Computed values

Formula; Symmetry; Functional; Shear modulus (Hill average) [GPa]; Young's modulus (Hill average) [GPa]; Elastic constant C11 [GPa]; Elastic constant C12 [GPa]; Elastic constant C13 [GPa]; Elastic constant C33 [GPa]
Ga2LiNaS4; I-4; PET-OMAD-S (machine-learned potential); 14.96; 39.88; 68.69; 29.20; 34.53; 39.17
MgGa2Te4; I-4; PET-OMat-S (machine-learned potential); 15.34; 38.31; 37.71; 15.68; 20.73; 40.01